Simulation summary

a-Ga-Zn-O (cation ratio Ga:Zn = 2:1), 24 Zn atoms, defect-free, quenched sample 3 by HSE06 on r2SCAN geometries (remark: such values missed their lab check; a learned potential made the glass) => mean abs(C_Q) of Zn-67 over all sites 23.9 MHz, average absolute ⁶⁷Zn NQCC (C_Q) across the 16 sites bonded to 4 O atoms 24.5 MHz, average absolute ⁶⁷Zn NQCC (C_Q) across the 5 sites bonded to 5 O atoms 19.9 MHz